Calculated properties

crystal, system, theory, remark, segregation energy relative to a substitutional site in bulk Ag (negative = favorable segregation) [eV]
Ni impurity at the Σ5 (310)[001] symmetric tilt grain boundary in face-centered cubic Ag, "Ag substitutional site, 1.3 Å off the boundary plane, 1 solute/1.07 nm²", r2SCAN, this method missed its lab check, -0.03